Within PBE0-D3(BJ), the gas-phase reaction La(iPr-fmd)3 + NH3 → La(NH2)(iPr-fmd)2 + HiPr-fmd (iPr-fmd: N,N'-diisopropylformamidinato) (remark: not checked against measurements) is found to have a reaction enthalpy at 298 K of 110.2 kJ/mol and a reaction entropy at 298 K and 1 bar of 74 J/(mol K).
an O vacancy in a stack of monoclinic HfO2(001) between TaC(001) electrodes (4.7 Å from the electrode's outer plane at interface 2, in the monoclinic HfO2, at a site bonded to 3 Hf, 7.5×10¹³ per cm²) was studied in LAK (remark: one site in one model; not checked against measurements), where its formation energy at the electrode's Fermi level (against O2 molecules) equals 5.90 eV, its scavenging energy to move this site's O into the electrode (negative if favourable) (between the electrode's inner atoms) equals 7.58 eV, its scavenging energy to move this site's O into the electrode (negative if favourable) (in a vacancy of C that the electrode already has) equals 3.24 eV and its energy to move this site's O to the nearer interface (negative if favourable) equals 0.92 eV.